First-principles data

Within r2SCAN+U+rVV10, V<sub>6</sub>O<sub>5</sub>F<sub>19</sub> (#1) is found to have a V 3d electron count per atom (filled states) of 2.7, an occupied V 3d band center relative to the valence band maximum of -4.65 eV, an O 2p electron count per atom (filled states) of 4.5, an occupied O 2p band center relative to the valence band maximum of -3.34 eV, a F 2p electron count per atom (filled states) of 5.5 and an occupied F 2p band center relative to the valence band maximum of -3.84 eV.

Zr<sub>3</sub>MnRu<sub>2</sub> (#123) was studied in r²SCAN, where its Zr 4d electron count per atom (filled states) equals 3.0, its barycentre of the filled part of the Zr 4d band referenced to the Fermi energy equals -2.56 eV, its Mn 3d electron count per atom (filled states) equals 5.7, its barycentre of the filled part of the Mn 3d band referenced to the Fermi energy equals -2.39 eV, its Ru 4d electron count per atom (filled states) equals 7.4 and its barycentre of the filled part of the Ru 4d band referenced to the Fermi energy equals -2.74 eV.